Q: What does r2SCAN give for cubic ScIr2Ga (Fm-3m, cubic)?
A: The N(E_F) is 0.084 per eV per atom.

Q: What does r2SCAN give for tetragonal Ti3Zn2 (I4/mmm, tetragonal)?
A: The N(E_F) is 0.77 per eV per atom.

Q: What does r2SCAN give for tetragonal Zr4PtAl (I422, tetragonal)?
A: The N(E_F) is 0.91 per eV per atom.

Q: What does r2SCAN give for tetragonal YRuAl5 (P4/mmm, tetragonal)?
A: The N(E_F) is 0.32 per eV per atom.

Task: estimate the r2SCAN+rVV10 result for orthorhombic HgSnSe (Cmme, orthorhombic).
Answer: N(E_F) 0.13 per eV per atom

Q: What does r2SCAN+rVV10 give for tetragonal Ce2BiN (P4/nmm, tetragonal)?
A: The N(E_F) is 0.61 per eV per atom.

Q: What does r2SCAN give for hexagonal CaY2Au6 (P6/mmm, hexagonal)?
A: The N(E_F) is 0.55 per eV per atom.

Task: estimate the r2SCAN result for Ti2Mn2C3 (C2/m).
Answer: N(E_F) 0.075 per eV per atom

Q: What does r2SCAN give for orthorhombic Sr2Pt3In5 (Cmc2_1, orthorhombic)?
A: The N(E_F) is 0.50 per eV per atom.

Task: estimate the r2SCAN result for rhombohedral Fe6CoPd (R-3m, rhombohedral).
Answer: N(E_F) 0.34 per eV per atom

Q: What does r2SCAN give for orthorhombic HfRhAs (Pnma, orthorhombic)?
A: The N(E_F) is 0.060 per eV per atom.

Q: What does r2SCAN give for monoclinic Y4W2Si3C3 (C2/c, monoclinic)?
A: The N(E_F) is 0.37 per eV per atom.

Task: estimate the r2SCAN result for Cu3Ni3Te8 (R-3m).
Answer: N(E_F) 0.62 per eV per atom

Q: What does r2SCAN give for LuZn12 (I4/mmm)?
A: The N(E_F) is 0.18 per eV per atom.

Task: estimate the r2SCAN+rVV10 result for monoclinic SrCaNi (P2_1/m, monoclinic).
Answer: N(E_F) 0.78 per eV per atom

Q: What does r2SCAN give for monoclinic Sr8IrGa2 (C2/m, monoclinic)?
A: The N(E_F) is 0.87 per eV per atom.